Calculated properties

The (11-1) surface of BaCoN3 (C2/m) (ending in N over N and N) was studied in r²SCAN, where its out-of-plane displacement of outer nitrogen atoms (positive away from the slab centre) equals -0.29 Å.
The (201) surface plane of tetragonal Mo3B2 (P4/mbm) (terminated by B over Mo) was studied in r²SCAN, where its out-of-plane displacement of outer boron atoms (positive away from the slab centre) equals -0.11 Å.
The (101) surface plane of tetragonal Lu2MoO6 (I-42m) (terminated by LuO over O) was studied in r²SCAN, where its out-of-plane displacement of outer lutetium atoms (positive away from the slab centre) equals -0.49 Å and its out-of-plane displacement of outer oxygen atoms (positive away from the slab centre) equals 0.00 Å.
Within r²SCAN, the (10-10) surface plane of hexagonal LaInO3 (P63cm) (terminated by O over LaInO, O and LaInO3) is found to have an out-of-plane displacement of outer oxygen atoms (positive away from the slab centre) of -0.06 Å.
The (110) surface plane of clinopyroxene CaMgSi2O6 (terminated by O over Mg) was studied in r²SCAN, where its out-of-plane displacement of outer oxygen atoms (positive away from the slab centre) equals 0.04 Å.
Within r²SCAN, the (0001) surface plane of trigonal Sr3Mg2Cu2As4 (P-3m1) (terminated by Mg over As) is found to have an out-of-plane displacement of outer magnesium atoms (positive away from the slab centre) of -0.13 Å.
Within r²SCAN, the (110) surface plane of half-Heusler MnIrSb (terminated by MnIrSb over MnIrSb) is found to have an out-of-plane displacement of outer manganese atoms (positive away from the slab centre) of -0.07 Å, an out-of-plane displacement of outer iridium atoms (positive away from the slab centre) of -0.15 Å and an out-of-plane displacement of outer antimony atoms (positive away from the slab centre) of 0.09 Å.
The (100) surface plane of tetragonal Zr3Sb (I-4) (terminated by ZrSb over Zr) was studied in r²SCAN, where its out-of-plane displacement of outer antimony atoms (positive away from the slab centre) equals 0.09 Å and its out-of-plane displacement of outer zirconium atoms (positive away from the slab centre) equals -0.30 Å.
Within r²SCAN, the (101) surface plane of ThCr2Si2-type TbIr2Si2 (terminated by a half layer of Tb over Ir) is found to have an out-of-plane displacement of outer terbium atoms (positive away from the slab centre) of -0.19 Å.
Within r²SCAN, the (201) surface plane of tetragonal Y2Au2In (P4/mbm) (terminated by Au over Y) is found to have an out-of-plane displacement of outer gold atoms (positive away from the slab centre) of -0.23 Å.
The (112) surface plane of tetragonal Ba3Sc2O5S (P4/mmm) (terminated by Sc over Ba) was studied in r²SCAN, where its out-of-plane displacement of outer scandium atoms (positive away from the slab centre) equals -0.24 Å.
Within r²SCAN, the (100) surface plane of tetragonal CaCu4P2 (P42/mnm) (terminated by a half layer of Ca over Cu) is found to have an out-of-plane displacement of outer calcium atoms (positive away from the slab centre) of -0.14 Å.
Within r²SCAN, the (011) surface plane of orthorhombic Na3BeAlSi2O8 (P21212) (terminated by 2 O over Be) is found to have an out-of-plane displacement of outer oxygen atoms (positive away from the slab centre) of -0.11 Å.
Within r²SCAN, the (001) surface plane of samsonite (Ag4MnSb2S6) (terminated by S over Sb) is found to have an out-of-plane displacement of outer sulfur atoms (positive away from the slab centre) of -0.15 Å.
Within r²SCAN+rVV10, the (001) surface plane of monoclinic La3Y2ScTe6 (C2/m) (terminated by a half layer of Sc over Te) is found to have an out-of-plane displacement of outer scandium atoms (positive away from the slab centre) of -0.78 Å.
Within r²SCAN, the (110) surface plane of monoclinic MnPdSb4 (P2/m) (terminated by 2 Sb over MnPd) is found to have an out-of-plane displacement of outer antimony atoms (positive away from the slab centre) of -0.18 Å.
Within r²SCAN+rVV10, the (111) surface plane of rock salt NdBi (terminated by a half layer of Bi over Nd) is found to have an out-of-plane displacement of outer bismuth atoms (positive away from the slab centre) of -0.05 Å.
The (010) surface of SrCa6Ag2 (C2/m) (ending in Ca (out of SrCa6Ag2) over SrCa5Ag2 (out of SrCa6Ag2) and SrCa6Ag2) was studied in r²SCAN, where its out-of-plane displacement of outer calcium atoms (positive away from the slab centre) equals -0.37 Å.
Within r²SCAN, the (001) surface plane of orthorhombic NdPdSn (Pnma) (terminated by PdSn over Nd) is found to have an out-of-plane displacement of outer tin atoms (positive away from the slab centre) of 0.02 Å and an out-of-plane displacement of outer palladium atoms (positive away from the slab centre) of -0.34 Å.
Within r²SCAN, the (001) surface plane of monoclinic Sr3Zn3Al (C2/m) (terminated by SrZn over SrZn and Sr) is found to have an out-of-plane displacement of outer strontium atoms (positive away from the slab centre) of 0.02 Å and an out-of-plane displacement of outer zinc atoms (positive away from the slab centre) of -0.33 Å.
The (10-10) surface plane of NiAs-type MoN (terminated by N over 2 Mo) was studied in r²SCAN, where its out-of-plane displacement of outer nitrogen atoms (positive away from the slab centre) equals -0.17 Å.
The (10-14) surface plane of rhombohedral Sr6Ga5N (R-3c) (terminated by Sr over Sr and 2 Ga) was studied in r²SCAN, where its out-of-plane displacement of outer strontium atoms (positive away from the slab centre) equals -0.05 Å.
Within r²SCAN+rVV10, the (10-1) surface plane of monoclinic CaLa5Te6 (C2/m) (terminated by CaLa5Te6 over CaLa5Te6) is found to have an out-of-plane displacement of outer calcium atoms (positive away from the slab centre) of -0.15 Å and an out-of-plane displacement of outer lanthanum atoms (positive away from the slab centre) of -0.24 Å.
The (100) surface plane of triclinic C2H6K3O8P (P-1) (terminated by a half layer of O over H) was studied in r²SCAN+rVV10, where its out-of-plane displacement of outer oxygen atoms (positive away from the slab centre) equals -0.91 Å.